Computed values

At the PBEsol ΔSCF on r2SCAN+rVV10 geometries level, a surface Hf atom (bonded to 3 O, 4 F and H; 2.2 Å below the adsorbate-free surface's top heavy atom) beside intact adsorbed Si2H6 on fluorinated (-111) surface of monoclinic HfO2 with 18.3 F atoms per nm² (coverage 0.76 per nm²) (remark: its lab check passed, but had no case like this; the surface is metastable, as it has a lower form; less sure, as electrons probably drifted into a level that the hole pulls down; less sure for a transition metal in a compound) shows a binding energy offset of the hafnium 4f7/2 photoemission peak from the substrate's own peak of 0.88 eV.